DFT results

Formula  Case  Method  Mean Bader charge on Ga atoms [e]  Mean Bader charge on Al atoms [e]  Mean Bader charge on Sc atoms [e]  Mean Bader charge on N atoms [e]
wz-Al0.83Sc0.17N with a cation-site Ga concentration of 50%  stress-free, one quasi-random Ga24Al16Sc8N48 cell  r2SCAN+rVV10  1.65  2.50  1.89  -1.97